Calculated properties

- gas-phase dissociative ionization e⁻ + OsCp → Os + Cp⁺ + 2 e⁻: r2SCAN-D4//ωB97X-D3(BJ) (remark: not checked against measurements; a structure keeps a stray imaginary mode) thermodynamic threshold energy at 0 K 11.69 eV
- gas-phase dissociative ionization e⁻ + Fe(C4H6)(CO) → Fe(CO) + 1,3-C4H6⁺ + 2 e⁻, ligand: butadiene: PBE0-D3(BJ)//ωB97X-D3(BJ) (remark: not checked against measurements; a ground state's spin is unsure) thermodynamic threshold energy at 0 K 10.95 eV
- gas-phase dissociative ionization e⁻ + MoO2(OMe)2 → MoO(OMe)2⁺ + O + 2 e⁻: PBE0-D3(BJ)//ωB97X-D3(BJ) (remark: not checked against measurements) thermodynamic threshold energy at 0 K 13.59 eV
- the gas-phase dissociative ionization e⁻ + RuI(CO)3 → RuI(CO)2⁺ + CO + 2 e⁻: r2SCAN-D4//ωB97X-D3(BJ) (remark: not checked against measurements) thermodynamic threshold energy at 0 K 9.84 eV
- gas-phase electron-impact dissociative ionization WClBr2 + e⁻ → Br⁺ + WClBr + 2e⁻: CCSD(T)//ωB97X-D3(BJ) (remark: not checked against measurements; a ground state's spin is unsure) thermodynamic threshold energy at 0 K 15.41 eV
- gas-phase EI fragmentation ReI3 + e⁻ → [ReI2]⁺ + I + 2e⁻: r2SCAN-D4//ωB97X-D3(BJ) (remark: not checked against measurements) thermodynamic threshold energy at 0 K 10.51 eV
- gas-phase EI fragmentation HfF2Cl + e⁻ → [HfFCl]⁺ + F + 2e⁻: r2SCAN-D4//ωB97X-D3(BJ) (remark: not checked against measurements) thermodynamic threshold energy at 0 K 14.40 eV
- gas-phase DEA reaction LuOCl + e⁻ → LuO⁻ + Cl: PBE0-D3(BJ)//ωB97X-D3(BJ) (remark: not checked against measurements) thermodynamic threshold energy at 0 K 2.88 eV
- the gas-phase dissociative electron attachment e⁻ + La(OH)3 → La(OH)2 + OH⁻: ωB97M-V//ωB97X-D3(BJ) (remark: not checked against measurements) thermodynamic threshold energy at 0 K 3.56 eV
- gas-phase dissociative electron attachment e⁻ + RuCp(allyl) → Ru(allyl)⁻ + Cp: ωB97M-V//ωB97X-D3(BJ) (remark: not checked against measurements; a ground state's spin is unsure; spin-contaminated; lacks the spin-orbit correction) thermodynamic threshold energy at 0 K 4.06 eV
- e + Ru(C2H4)(CO)4 → C2H4 + Ru(CO)4+ + 2e (dissociative ionization, gas phase): PBE0-D3(BJ)//ωB97X-D3(BJ) (remark: not checked against measurements) thermodynamic threshold energy at 0 K 8.71 eV
- gas-phase dissociative electron attachment e⁻ + ZnMe(O2CH) → ZnMe + O2CH⁻: PBE0-D3(BJ)//ωB97X-D3(BJ) (remark: not checked against measurements) thermodynamic threshold energy at 0 K 1.08 eV
- gas-phase dissociative ionization e⁻ + GaH2(SiMe3) → GaH(SiMe3)⁺ + H + 2 e⁻: B2GP-PLYP-D3(BJ)//ωB97X-D3(BJ) (remark: not checked against measurements) thermodynamic threshold energy at 0 K 9.03 eV
- OH⁺ + LaH2 + 2e⁻ fragmentation channel of gas-phase LaH2(OH) under electron impact: r2SCAN-D4//ωB97X-D3(BJ) (remark: not checked against measurements) thermodynamic threshold energy at 0 K 18.26 eV
- gas-phase dissociative electron attachment e⁻ + AsHPh → AsPh + H⁻: PBE0-D3(BJ)//ωB97X-D3(BJ) (remark: not checked against measurements) thermodynamic threshold energy at 0 K 2.25 eV
- the gas-phase dissociative electron attachment e⁻ + V(SH)2 → V(SH)⁻ + SH: CCSD(T)//ωB97X-D3(BJ) (remark: not checked against measurements) thermodynamic threshold energy at 0 K 2.44 eV
- gas-phase dissociative ionization e⁻ + Hdmap → (CH3)2NCH2C(CH3)OH⁺ (rearranged) + H + 2 e⁻, parent molecule: 1-dimethylamino-2-propanol: B2GP-PLYP-D3(BJ)//ωB97X-D3(BJ) (remark: this method's mean absolute error is over its lab check's limit) thermodynamic threshold energy at 0 K 8.62 eV
- gas-phase electron-impact dissociative ionization IrBr(CO)2 + e⁻ → Br⁺ + Ir(CO)2 + 2e⁻: PBE0-D3(BJ)//ωB97X-D3(BJ) (remark: not checked against measurements; includes a large, rough spin-orbit shift) thermodynamic threshold energy at 0 K 15.23 eV
- gas-phase electron-impact dissociative ionization CoCl2(OH) + e⁻ → Cl⁺ + CoCl(OH) + 2e⁻: ωB97M-V//ωB97X-D3(BJ) (remark: not checked against measurements) thermodynamic threshold energy at 0 K 14.83 eV
- dipolar dissociation (DD) channel e⁻ + CF3CH=CHCF3 → H⁻ + [CF3CHCCF3]⁺ + e⁻ (gas phase), parent molecule: (E)-1,1,1,4,4,4-hexafluoro-2-butene: PBE0-D3(BJ)//ωB97X-D3(BJ) (remark: not checked against measurements) thermodynamic threshold energy at 0 K 13.94 eV
- gas-phase ion-pair dissociation e⁻ + IrBr4 → IrBr3⁺ + Br⁻ + e⁻: CCSD(T)//ωB97X-D3(BJ) (remark: not checked against measurements; a ground state's spin is unsure) thermodynamic threshold energy at 0 K 7.63 eV
- gas-phase dissociative ionization e⁻ + AlCl2(OSiMe3) → AlCl2 + OSiMe3⁺ (rearranged) + 2 e⁻: ωB97M-V//ωB97X-D3(BJ) (remark: not checked against measurements) thermodynamic threshold energy at 0 K 11.69 eV
- gas-phase DEA reaction CH2(SiCl3)2 + e⁻ → SiCl3CHSiCl3⁻ + H, parent molecule: bis(trichlorosilyl)methane: ωB97M-V//ωB97X-D3(BJ) (remark: not checked against measurements) thermodynamic threshold energy at 0 K 0.79 eV
- gas-phase ion-pair formation e⁻ + Mo(EtCp)H2 → MoH2⁺ (rearranged) + EtCp⁻ + e⁻: PBE0-D3(BJ)//ωB97X-D3(BJ) (remark: not checked against measurements) thermodynamic threshold energy at 0 K 8.86 eV